Computed values

K3Ag3Nb2S8 (C2/c)
functional: r²SCAN+rVV10
average atomic basin volume of potassium from Bader analysis: 22.1 Å^3
average atomic basin volume of silver from Bader analysis: 22.4 Å^3
average atomic basin volume of niobium from Bader analysis: 13.6 Å^3
average atomic basin volume of sulfur from Bader analysis: 32.8 Å^3

monoclinic Sc2Pt2In3Ga (Cm)
functional: r2SCAN meta-GGA
average atomic basin volume of scandium from Bader analysis: 12.4 Å^3
average atomic basin volume of platinum from Bader analysis: 26.0 Å^3
average atomic basin volume of indium from Bader analysis: 21.5 Å^3
average atomic basin volume of gallium from Bader analysis: 16.1 Å^3

tetragonal Ca2Pt4ZnSi3 (P-4m2)
functional: r2SCAN meta-GGA
average atomic basin volume of calcium from Bader analysis: 12.9 Å^3
average atomic basin volume of platinum from Bader analysis: 24.9 Å^3
average atomic basin volume of zinc from Bader analysis: 12.8 Å^3
average atomic basin volume of silicon from Bader analysis: 12.7 Å^3

orthorhombic ordered K1.5Na0.5Te (Ibam)
functional: r²SCAN+rVV10
average atomic basin volume of potassium from Bader analysis: 25.2 Å^3
average atomic basin volume of sodium from Bader analysis: 11.2 Å^3
average atomic basin volume of tellurium from Bader analysis: 69.5 Å^3

cubic SrCaFeSnO6 (F-43m)
functional: r²SCAN+U
average atomic basin volume of strontium from Bader analysis: 15.7 Å^3
average atomic basin volume of calcium from Bader analysis: 12.8 Å^3
average atomic basin volume of iron from Bader analysis: 6.5 Å^3
average atomic basin volume of tin from Bader analysis: 9.1 Å^3
average atomic basin volume of oxygen from Bader analysis: 13.0 Å^3

monoclinic PtAu3Bi6 (P21/c)
functional: r²SCAN+rVV10
average atomic basin volume of platinum from Bader analysis: 24.2 Å^3
average atomic basin volume of gold from Bader analysis: 24.0 Å^3
average atomic basin volume of bismuth from Bader analysis: 27.3 Å^3

rhombohedral MgZn2WO6 (R3)
functional: r2SCAN meta-GGA
average atomic basin volume of magnesium from Bader analysis: 4.7 Å^3
average atomic basin volume of zinc from Bader analysis: 9.4 Å^3
average atomic basin volume of tungsten from Bader analysis: 8.6 Å^3
average atomic basin volume of oxygen from Bader analysis: 12.4 Å^3

orthorhombic CsLi2As (Pmmn)
functional: r²SCAN+rVV10
average atomic basin volume of cesium from Bader analysis: 42.1 Å^3
average atomic basin volume of lithium from Bader analysis: 4.1 Å^3
average atomic basin volume of arsenic from Bader analysis: 55.1 Å^3

triclinic NaCuI2Br6 (P-1)
functional: r²SCAN+rVV10
average atomic basin volume of sodium from Bader analysis: 10.1 Å^3
average atomic basin volume of copper from Bader analysis: 12.7 Å^3
average atomic basin volume of iodine from Bader analysis: 39.6 Å^3
average atomic basin volume of bromine from Bader analysis: 34.8 Å^3

Ti6Co2N (P21/c)
functional: r2SCAN meta-GGA
average atomic basin volume of titanium from Bader analysis: 12.0 Å^3
average atomic basin volume of cobalt from Bader analysis: 22.0 Å^3
average atomic basin volume of nitrogen from Bader analysis: 11.2 Å^3

cubic HfTaNb2 (Fm-3m)
functional: r2SCAN meta-GGA
average atomic basin volume of hafnium from Bader analysis: 16.3 Å^3
average atomic basin volume of tantalum from Bader analysis: 20.8 Å^3
average atomic basin volume of niobium from Bader analysis: 19.2 Å^3

orthorhombic Ba2SrPt (Pnna)
functional: r2SCAN meta-GGA
average atomic basin volume of barium from Bader analysis: 46.2 Å^3
average atomic basin volume of strontium from Bader analysis: 49.6 Å^3
average atomic basin volume of platinum from Bader analysis: 52.2 Å^3

orthorhombic MnTh2N3 (Immm)
functional: r2SCAN meta-GGA
average atomic basin volume of manganese from Bader analysis: 11.8 Å^3
average atomic basin volume of thorium from Bader analysis: 18.6 Å^3
average atomic basin volume of nitrogen from Bader analysis: 12.5 Å^3

FePt12Zn3 (P4/mmm)
functional: r2SCAN meta-GGA
average atomic basin volume of iron from Bader analysis: 9.4 Å^3
average atomic basin volume of platinum from Bader analysis: 16.4 Å^3
average atomic basin volume of zinc from Bader analysis: 9.7 Å^3

monoclinic CsSnICl2 (P21/m)
functional: r²SCAN+rVV10
average atomic basin volume of cesium from Bader analysis: 38.0 Å^3
average atomic basin volume of tin from Bader analysis: 27.4 Å^3
average atomic basin volume of iodine from Bader analysis: 50.3 Å^3
average atomic basin volume of chlorine from Bader analysis: 34.5 Å^3

ZnSc2Se4 (Fd-3m)
functional: r2SCAN meta-GGA
average atomic basin volume of zinc from Bader analysis: 15.1 Å^3
average atomic basin volume of scandium from Bader analysis: 10.7 Å^3
average atomic basin volume of selenium from Bader analysis: 32.5 Å^3

tetragonal Ba3Nb2S7 (I4/mmm)
functional: r²SCAN+rVV10
average atomic basin volume of barium from Bader analysis: 26.4 Å^3
average atomic basin volume of niobium from Bader analysis: 12.1 Å^3
average atomic basin volume of sulfur from Bader analysis: 27.4 Å^3

CuHfSnS3 (Pmma)
functional: r²SCAN+rVV10
average atomic basin volume of copper from Bader analysis: 12.1 Å^3
average atomic basin volume of hafnium from Bader analysis: 12.1 Å^3
average atomic basin volume of tin from Bader analysis: 29.2 Å^3
average atomic basin volume of sulfur from Bader analysis: 24.5 Å^3

cubic Ba2SnSbO6 (Fm-3m)
functional: r2SCAN meta-GGA
average atomic basin volume of barium from Bader analysis: 22.3 Å^3
average atomic basin volume of tin from Bader analysis: 10.6 Å^3
average atomic basin volume of antimony from Bader analysis: 10.6 Å^3
average atomic basin volume of oxygen from Bader analysis: 13.5 Å^3

cubic ZrCo4Sn (F-43m)
functional: r2SCAN meta-GGA
average atomic basin volume of zirconium from Bader analysis: 13.3 Å^3
average atomic basin volume of cobalt from Bader analysis: 12.8 Å^3
average atomic basin volume of tin from Bader analysis: 18.9 Å^3

monoclinic Mg3AgAu6 (P21/m)
functional: r2SCAN meta-GGA
average atomic basin volume of magnesium from Bader analysis: 5.7 Å^3
average atomic basin volume of silver from Bader analysis: 16.8 Å^3
average atomic basin volume of gold from Bader analysis: 23.4 Å^3

orthorhombic Ca2GaAlO5 (Ima2)
functional: r2SCAN meta-GGA
average atomic basin volume of calcium from Bader analysis: 11.1 Å^3
average atomic basin volume of gallium from Bader analysis: 9.2 Å^3
average atomic basin volume of aluminum from Bader analysis: 3.2 Å^3
average atomic basin volume of oxygen from Bader analysis: 13.8 Å^3

orthorhombic Rb2LiCaBr5 (Cmc21)
functional: r²SCAN+rVV10
average atomic basin volume of rubidium from Bader analysis: 28.1 Å^3
average atomic basin volume of lithium from Bader analysis: 4.0 Å^3
average atomic basin volume of calcium from Bader analysis: 13.9 Å^3
average atomic basin volume of bromine from Bader analysis: 43.3 Å^3

La2H2ICl3 (P3m1)
functional: r²SCAN+rVV10
average atomic basin volume of lanthanum from Bader analysis: 20.1 Å^3
average atomic basin volume of hydrogen from Bader analysis: 8.5 Å^3
average atomic basin volume of iodine from Bader analysis: 42.9 Å^3
average atomic basin volume of chlorine from Bader analysis: 31.3 Å^3

Pt6AlGe (I-42m)
functional: r2SCAN meta-GGA
average atomic basin volume of platinum from Bader analysis: 17.4 Å^3
average atomic basin volume of aluminum from Bader analysis: 5.0 Å^3
average atomic basin volume of germanium from Bader analysis: 10.9 Å^3

Zr5Ge3P (P63/mcm)
functional: r2SCAN meta-GGA
average atomic basin volume of zirconium from Bader analysis: 15.3 Å^3
average atomic basin volume of germanium from Bader analysis: 24.4 Å^3
average atomic basin volume of phosphorus from Bader analysis: 19.3 Å^3

monoclinic Ag5Al2 (C2/c)
functional: r2SCAN meta-GGA
average atomic basin volume of silver from Bader analysis: 18.5 Å^3
average atomic basin volume of aluminum from Bader analysis: 11.9 Å^3

rhombohedral Pb7TeBr12 (R-3)
functional: r²SCAN+rVV10
average atomic basin volume of lead from Bader analysis: 25.7 Å^3
average atomic basin volume of tellurium from Bader analysis: 39.8 Å^3
average atomic basin volume of bromine from Bader analysis: 42.1 Å^3

La3Rh3Ga8 (Immm)
functional: r2SCAN meta-GGA
average atomic basin volume of lanthanum from Bader analysis: 21.4 Å^3
average atomic basin volume of rhodium from Bader analysis: 19.9 Å^3
average atomic basin volume of gallium from Bader analysis: 18.2 Å^3

rhombohedral Ca2Rh3Ge (R-3m)
functional: r2SCAN meta-GGA
average atomic basin volume of calcium from Bader analysis: 12.7 Å^3
average atomic basin volume of rhodium from Bader analysis: 21.0 Å^3
average atomic basin volume of germanium from Bader analysis: 17.1 Å^3

monoclinic Tl2In3I5 (C2/m)
functional: r²SCAN+rVV10
average atomic basin volume of thallium from Bader analysis: 33.6 Å^3
average atomic basin volume of indium from Bader analysis: 32.2 Å^3
average atomic basin volume of iodine from Bader analysis: 49.8 Å^3

LaZrPt (P4/nmm)
functional: r2SCAN meta-GGA
average atomic basin volume of lanthanum from Bader analysis: 26.6 Å^3
average atomic basin volume of zirconium from Bader analysis: 15.6 Å^3
average atomic basin volume of platinum from Bader analysis: 35.6 Å^3